Simulation summary

Compound  Symmetry  System  Functional  Remark  Substitution energy E_sub [eV]
thortveitite-type Sc₂Ge₂O₇  C2/m, no. 12  Ni_Ge center, 1 in 8  DFT-HSE06  -  4.75
NiBaGe  Pnma, no. 62  In_Ge center, 1 in 8  r2SCAN+SOC  doubtful: it includes the strain energy of another functional's geometry  0.91
ordered Ga₀.₇₅Al₀.₂₅Sb  C222₁, no. 20  Sn_Sb center (next to 4 Ga), 1 in 16  r2SCAN+SOC  doubtful: it includes the strain energy of another functional's geometry  0.69
ordered In₀.₅Ga₀.₅P₀.₇₅As₀.₂₅  Amm2, no. 38  Al_In center, 1 in 8  r2SCAN+rVV10  -  -0.73